Computed values

Al-site Ca in B3 aluminum monophosphide was studied in DFT-r2SCAN, where its calcium Bader net charge at a total defect charge of +1 equals 1.43 e and its calcium Bader net charge at a total defect charge of -1 equals 1.40 e.
Within DFT-r2SCAN, Mg-site Ca in MgZnO2 (space group No. 26) (ordered alloy) is found to have a calcium Bader net charge at a total defect charge of 0 of 1.53 e.
Within r2SCAN+rVV10, Al-site Ca in Al4Sb3As (space group No. 215) (ordered alloy) is found to have a calcium Bader net charge at a total defect charge of 0 of 1.40 e and a calcium Bader net charge at a total defect charge of -1 of 1.40 e.